First-principles data

| compound | case | functional | 0 K thermochemical threshold energy [eV] |
|---|---|---|---|
| gas-phase dissociative ionization e⁻ + MeNH2 → CH3 + NH2⁺ + 2 e⁻ | parent molecule: methylamine | CCSD(T)//ωB97X-D3(BJ) | 14.65 |